Within HSE06-D3(BJ)//r2SCAN+rVV10, the reaction O-[C4H12NSi]* + RuCp2 → O-Ru(C5H5)* + [C4H12NSi]C5H5 (RuCp2 = bis(cyclopentadienyl)ruthenium) at a full inhibitor layer of bis(dimethylamino)dimethylsilane (bound by SiMe2(NMe2)2 + H* → SiC4H12N* + C2H7N; 2.1 per nm²) on a-SiO2 with a surface OH coverage of 4.1 per nm² (1.45 nm² cell) (remark: not checked against measurements; a higher saddle may lie on the way; from a constrained structure, not a true saddle; one patch of a glass that a learned potential made; the slab has a lower form) is found to have a TS energy relative to separated reactants of 3.78 eV and an E_a from the adsorbed state of 4.56 eV.